Computed values

crystal, space group, case, functional, remark, highest optical phonon frequency at Γ [cm^-1]
TeF₆ (tellurium hexafluoride), Im3̄m, under an applied pressure of 6 GPa, vdW-DF, without LO-TO splitting, 664
PdNiCuSn, Pmmm, sheared by +1.2% between the [001] and [010] axes, DFT (LDA), without LO-TO splitting, 242